Crystal  System  Functional  Remark  Result
Co(C$_3$H$_2$O$_4$)(H$_2$O)$_4$⁺ (aq)  octahedral, singlet, ligand bound by 2 carboxyl O; ligand, in any protonation state: malonate  B3LYP-D4/C-PCM with 12 explicit outer waters  a structure keeps a stray imaginary mode  mean length of the Co–O bonds to the ligand's carboxyl donors 1.867 angstrom; average cobalt–water bond length 1.937 angstrom; number of solute–H···OH₂ hydrogen bonds to the outer waters 8; number of hydrogen bonds donated to the solute by outer-shell water molecules 4
water-solvated [Co(C$_4$H$_4$O$_6$)(H$_2$O)$_3$] complex  octahedral, quartet, ligand bound by 1 alcohol OH and 2 carboxyl O, protonated at alcohol O and coordinated alcohol O; ligand, in any protonation state: L-tartrate  B3LYP-D4/C-PCM with 12 explicit outer waters  -  mean length of the Co–O bonds to the ligand's carboxyl donors 2.114 angstrom; mean bond length from Co to the ligand's alcohol OH 2.135 Å; average cobalt–water bond length 2.130 angstrom; number of solute–H···OH₂ hydrogen bonds to the outer waters 6; number of hydrogen bonds donated to the solute by outer-shell water molecules 6